GaAl<sub>3</sub>P<sub>3</sub>As (Pmm2); hybrid DFT (HSE06) (remark: doubtful: it includes the strain energy of another functional's geometry); formation energy -0.65 eV atom⁻¹
HfRh<sub>2</sub>Zn (Fm-3m); DFT (r2SCAN); formation energy -0.90 eV atom⁻¹